First-principles data

Nb$_{5}$Ge (#65); r²SCAN; unscreened Drude plasma frequency ħω_p: 3.75 eV; minimum Drude plasma frequency over polarization directions: 3.29 eV; position of the lowest plasmon resonance: 20.98 eV; localized surface plasmon resonance quality factor −ε$_{1}$/ε$_{2}$ at 633 nm: 0.22; fraction of incident sunlight absorbed by an opaque specimen: 37 %; VLT (10 nm film): 19 %
Fe3Al2Ge3 (P-1); r²SCAN; C44: 87.2 GPa; C55: 90.3 GPa; C66: 87.0 GPa; C14: -4.5 GPa; C15: 5.9 GPa; C16: 2.9 GPa
MgGa12 (Im-3); r²SCAN; partial DOS of Ga 4s states at E$_{F}$ per eV and Ga atom: 0.084; partial DOS of Ga 4p states at E$_{F}$ per eV and Ga atom: 0.23
Au$_{8}$Sr$_{3}$ (#71); r²SCAN; hyperbolic bandwidth: 0.00 eV; ⟨ε$_{2}$^inter⟩ (800–2500 nm): 30